| Formula | Symmetry | System | Functional | Remark | Result |
|---|---|---|---|---|---|
| CaRuFeSi2 | I-4m2 | neutral vacancy on the ruthenium sublattice, 25-atom cell | DFT-PBEsol | doubtful: the cells may be in different spin or electronic states, so their differences needn't come from the stated change | density of states N(E) averaged over approximately E_F ± 0.4 eV 0.737 states/eV per atom |
| HfNiAl5 | P4/mmm | scandium-on-hafnium substitution, 1 in 4 | r²SCAN+rVV10 | - | density of states N(E) averaged over approximately E_F ± 0.4 eV 0.328 states/eV per atom |
| PdIn | Pm-3m | Sn substituting for Pd, 1 in 16 | HISS | - | density of states N(E) averaged over approximately E_F ± 0.4 eV 0.245 states/eV per atom |
| Ti6Ru5Ir | Immm | - | DFT-HSE06 | - | density of states N(E) averaged over approximately E_F ± 0.4 eV 0.239 states/eV per atom |
| MoIr5Al4 | P4/mmm | neutral vacancy on the molybdenum sublattice, 40-atom cell | HSE03 | - | density of states N(E) averaged over approximately E_F ± 0.4 eV 0.244 states/eV per atom |
| ScCoIn5 | P4/mmm | neutral Sc-on-Co antisite, 28-atom cell | vdW-DF3-opt2 | - | density of states N(E) averaged over approximately E_F ± 0.4 eV 0.540 states/eV per atom |
| Cu3Au2Sn | C2 | - | DFT (LDA) | - | density of states N(E) averaged over approximately E_F ± 0.4 eV 0.267 states/eV per atom |
| Co5Cu3 | Fmm2 | neutral Co vacancy (next to 7 Co and 5 Cu), 32-atom cell | DFT-r2SCAN | - | density of states N(E) averaged over approximately E_F ± 0.4 eV 0.729 states/eV per atom; spin polarisation of the electronic states near the Fermi level -61.50 %; net spin magnetic moment per cell 35.32 μ_B; highest spin magnetic moment among all atomic sites 2.006 μ_B |